DFT results

Ni$_{2}$Ga$_{3}$ (P$\bar{3}$m1, #164) by r²SCAN → Ni c-axis RMS displacement at 298 K 0.068 Å, rms thermal displacement of Ni atoms normal to the c axis at 298 K 0.074 Å, Ga c-axis RMS displacement at 298 K 0.079 Å, rms thermal displacement of Ga atoms normal to the c axis at 298 K 0.080 Å
BaCaFe$_{4}$O$_{8}$ (P$\bar{3}$1m, #162) by r²SCAN+U → Ba c-axis RMS displacement at 298 K 0.087 Å, rms thermal displacement of Ba atoms normal to the c axis at 298 K 0.115 Å, Ca c-axis RMS displacement at 298 K 0.072 Å, rms thermal displacement of Ca atoms normal to the c axis at 298 K 0.084 Å, Fe c-axis RMS displacement at 298 K 0.081 Å, rms thermal displacement of Fe atoms normal to the c axis at 298 K 0.074 Å
K$_{2}$BiF$_{5}$ (Pnma, #62) by r²SCAN → rms displacement u$_{rms}$ of F along [100] at T = 298 K 0.155 Å, square root of the b-axis mean-square displacement of F at 298 K 0.142 Å, F c-axis RMS displacement at 298 K 0.161 Å
NiHfCl$_{6}$ (P$\bar{3}$1c, #163) by r²SCAN+U+rVV10 → one-dimensional rms displacement of Ni atoms at 0 K 0.049 Å, one-dimensional rms displacement of Hf atoms at 0 K 0.037 Å, one-dimensional rms displacement of Cl atoms at 0 K 0.058 Å